Calculated properties

| Compound | Symmetry | Functional | Electron effective mass [m₀] |
|---|---|---|---|
| Li3NbTe4 | P-43m | DFT (PBEsol) | 1.23 |